Simulation summary

- BPSi₂ (Cc): r2SCAN+rVV10 density 2.66 g/cm³, energy above competing phases 118 meV/atom, cohesive energy 5.00 eV/atom
- C₂STi₃ (P6₃/mmc): r2SCAN density 4.73 g/cm³, energy above competing phases -1 meV/atom, cohesive energy 6.65 eV/atom, states at Fermi level 0.22 per eV per atom
- EuHg₂Pd (Cmcm): r2SCAN+rVV10 density 12.17 g/cm³, energy above competing phases -24 meV/atom, cohesive energy 2.69 eV/atom, states at Fermi level 0.58 per eV per atom
- SiTeZr (P4/nmm): r2SCAN+rVV10 density 6.10 g/cm³, cohesive energy 5.33 eV/atom, states at Fermi level 0.21 per eV per atom [experimental value: density = 6.309 g/cm³ (tetragonal, X-ray density from lattice parameters)]